First-principles data

## third saddle point in the aqueous-phase reaction of F⁻ with the Si-Ge bond of SiF3-Ge(SiH3)3 (SiGe cluster model), 3 further explicit waters, etchant at 1 mol/L, associative path; at this point: Si-Ge breaks
B3LYP-D4/C-PCM results
Si–Ge distance to the leaving group: 3.724 angstrom
magnitude of the imaginary vibrational frequency: 37 cm⁻¹